When the cubic KF(100)/SiC(110) [F4̄3m] interface is calculated with r²SCAN+rVV10 with HSE06 band edges, the VBO (KF − SiC) is -4.07 eV and the CBO (KF − SiC) is 2.11 eV. When intermetallic Ti₂PtBe₂ (P4/mbm) (partner: Cu(111)) is calculated with r²SCAN+rVV10, the adhesion energy per unit area on Cu(111) calculated with r2SCAN+rVV10 is 3.55 J/m². We ran r²SCAN+rVV10 on cubic ZnTe(110) on a tetragonal PbBrF(001) substrate and found that its interfacial work of separation is 0.231 J/m², its shortest interatomic distance across the interface is 2.83 Å and its interfacial dipole is -0.0720 eV. When Sc3ZrO (Pm-3m) (no spin) is calculated with DFT (r2SCAN), the V/N is 18 Å³ per atom. We ran r²SCAN+rVV10 with HSE06 band edges on the hexagonal BN(0001)/trigonal CaMg₂N₂(0001) interface and found that its VBO (BN − CaMg₂N₂) is -2.82 eV and its CBO (BN − CaMg₂N₂) is -0.612 eV. When the TiO₂(101) [I4₁/amd]/orthorhombic Au₂O₃(010) interface is calculated with r²SCAN+rVV10 with HSE06 band edges, the VBO (TiO₂ − Au₂O₃) is -0.898 eV and the CBO (TiO₂ − Au₂O₃) is 0.194 eV. We ran HSE06 + SOC on Hg0.375Zn0.625S0.25Te0.75/MgS on Zn0.5625Cd0.4375Se(001) and found that its CBO (MgS − Hg₀.₃₇₅Zn₀.₆₂₅S₀.₂₅Te₀.₇₅) is 1.01 eV, its VBO (Hg₀.₃₇₅Zn₀.₆₂₅S₀.₂₅Te₀.₇₅ − MgS) is 2.47 eV, its calculated band gap E_g of Hg₀.₃₇₅Zn₀.₆₂₅S₀.₂₅Te₀.₇₅ is 0.822 eV and its calculated band gap E_g of MgS is 4.31 eV. When Pm-3m BaMoO3(100) on Cmc21 MoP2(111) is calculated with r²SCAN+rVV10, the interfacial work of separation is 1.91 J/m², the shortest interatomic distance across the interface is 2.06 Å and the work function of BaMoO₃ minus that of MoP₂ is -1.83 eV.